bare (10-10) face of hexagonal wurtzite ZnO, ligand transfer O* + Hhfac → O-H* + hfac*, which hands hfac to a top Zn atom (originally bonded to 3 O), surface unit cell of 1.34 nm² by r²SCAN+rVV10 → bond distance of the new O–Zn bond in the final state 2.19 Å, bond distance of the new H–O bond in the final state 0.97 Å